First-principles data

- Ni3FeI4Br4, 2D form: MACE-MPA-0 (machine-learned potential) (remark: doubtful: the cell and its end members may not have kept one structure) ΔE_mix vs. isostructural 2D NiIBr and 2D FeIBr -0.393 meV atom⁻¹